magnesite (MgCO3) (R-3c), Li on Mg's site / DD-RSH-CAM (remark: further charges may be stable) / E(0/−) - E_VBM: 2.68 eV / E_CBM - E(0/−): 7.46 eV
Ge₃O₄ (P4₂/mbc, no. 135), C_O, site 8h at 0.1 0.62 0 / r2SCAN with HSE06 band edges (remark: further charges may be stable) / E(−/2−) - E_VBM: 1.58 eV / E_CBM - E(−/2−): 1.59 eV
BLi₃S₃ (Pnma, no. 62), Ce_Li, site 8d at 0.17 0.51 0.6 / r2SCAN with HSE06 band edges / E(2+/+) - E_VBM: 2.29 eV / E_CBM - E(2+/+): 1.85 eV / E(+/0) - E_VBM: 2.94 eV / E_CBM - E(+/0): 1.19 eV / E(0/−) - E_VBM: 3.74 eV / E_CBM - E(0/−): 0.40 eV
Al₃N₄Y (Cm, no. 8), Nᵢ / r2SCAN with HSE06 band edges / E(3+/2+) - E_VBM: 0.45 eV / E_CBM - E(3+/2+): 3.26 eV / E(0/−) - E_VBM: 2.03 eV / E_CBM - E(0/−): 1.68 eV / E(−/3−) - E_VBM: 3.52 eV / E_CBM - E(−/3−): 0.19 eV
O₁₅Pd₅Sr₆ (C2, no. 5), Cl_O, site 4c at 0.14 0.85 0.85 / r2SCAN with HSE06 band edges (remark: further charges may be stable) / E(+/0) - E_VBM: 1.45 eV / E_CBM - E(+/0): 1.10 eV
4H-CSi, B_Si–B_Si center / HSE (remark: the host may rearrange around B_Si–B_Si(+2); at or just beyond a band edge in HSE06) / E(2+/0) - E_VBM: -0.04 eV / E_CBM - E(2+/0): 3.18 eV
beta-Ga₂O₃, Zr_Ga–C_O center / PBE0 (remark: C_O–Zr_Ga(+5) has rearranged away from the named sites; C_O–Zr_Ga(+5) may not be converged; C_O–Zr_Ga(+4) has rearranged away from the named sites; C_O–Zr_Ga(+4) may not be converged) / E(5+/4+) - E_VBM: 2.16 eV
MgAl2O4 spinel (Fd-3m), interstitial O / HSE / E(+/0) - E_VBM: 1.10 eV / E_CBM - E(+/0): 6.08 eV / E(0/−) - E_VBM: 4.32 eV / E_CBM - E(0/−): 2.85 eV / E(−/2−) - E_VBM: 4.39 eV / E_CBM - E(−/2−): 2.78 eV